* BN [F-43m], B on N's site, charge -1, spin 1/2, about C3v symmetry, nucleus: B with 4 B at 1.60 to 1.73 Å, part of the defect and with the most spin: r2SCAN on HSE06 geometries (remark: in a test radical the isotropic part was over 25% off the all-electron value) isotropic ¹¹B hyperfine coupling constant 19.8 MHz, ¹¹B anisotropic hyperfine constant b (A∥ = a + 2b) 32.7 MHz